r2SCAN+U run on PbNiF₆ in #148 finished: largest site-resolved magnetic moment = 1.75 μB, magnetic polarization J = 0.00 T, energy change from FM to the most stable non-FM ordering = -3 meV per magnetic atom